Task: estimate the MACE-MPA-0 (machine-learned potential) result for AgSn<sub>2</sub>Se<sub>3</sub> [C2/c, #15].
Answer: formation energy -0.34 eV/atom

Q: What does RPA@PBEsol give for L12 Ni<sub>3</sub>Fe [Pm-3m, #221] (remark: doubtful: it includes the strain energy of another functional's geometry)?
A: The formation energy is -0.11 eV/atom.

Q: What does DFT-PBEsol give for Nb<sub>4</sub>Ni<sub>3</sub>Ir<sub>5</sub> [Pm, #6]?
A: The formation energy is -0.34 eV/atom.

Q: What does PET-OMat-S (machine-learned potential) give for Sc<sub>3</sub>As<sub>4</sub> [I-43d, #220]?
A: The formation energy is -0.93 eV/atom.

Task: estimate the DFT (LDA) result for cadmium diarsenate [P-1, #2] (remark: doubtful: it includes the strain energy of another functional's geometry).
Answer: formation energy -1.43 eV/atom

Q: What does HSE06+D3(BJ) give for Ta<sub>4</sub>MoSe<sub>10</sub> [Cm, #8] (remark: doubtful: it includes the strain energy of another functional's geometry)?
A: The formation energy is -0.89 eV/atom.

Task: estimate the DFT-HSE06 result for Mn<sub>3</sub>Ni<sub>7</sub> [C2/m, #12] (remark: not the ground state; doubtful: it includes the strain energy of another functional's geometry).
Answer: formation energy -0.21 eV/atom

Q: What does DFT-HSE06 give for La<sub>4</sub>Co<sub>4</sub>AlGa [C2, #5] (remark: doubtful: it relaxed to a cell whose proportions differ from the given one's by over 8%)?
A: The formation energy is -0.01 eV/atom.